Formula, Symmetry, Case, Method, Remark, Result
Ba2Sr2P2O, I4/mmm, +2% biaxial strain in the (001) plane, PBEsol, without LO-TO splitting, maximum zone-center phonon frequency (no LO-TO splitting) 303 cm^-1
Sc2HfN, "Immm, no. 71", -1.2% biaxial strain in the (001) plane, r2SCAN+SOC, -, computed band-gap energy 0.00 eV